Ta4Pd3Au (Pm, No. 6) was studied in PBEsol, where its formation energy equals -0.16 eV atom⁻¹.